## ScNiGa2 on 6H-SiC(0001)
r2SCAN meta-GGA results
specific interfacial energy: 1.71 J/m2

## Pm-3m YPt3(111) on P6/mmm YCu5(0001)
r2SCAN+rVV10 results
interfacial work of separation: 3.71 J/m2
minimum interfacial distance: 2.61 angstrom
ΔΦ (YPt3 relative to YCu5): 0.26 eV

## F-43m indium antimonide (110)/Fd-3m germanium(110) junction
r2SCAN+rVV10 results
interfacial work of separation: 1.16 J/m2
minimum interfacial distance: 2.59 angstrom
interfacial dipole energy: -0.44 eV

## La0.5Bi0.5ScO3/lead hafnate on a (001) PbHf0.5Sn0.5O3 substrate
a dielectric-dependent hybrid + spin-orbit coupling results
remark: this method failed a lab check: barrier for electrons
conduction band offset (PbHfO3 relative to La0.5Bi0.5ScO3): -0.112 eV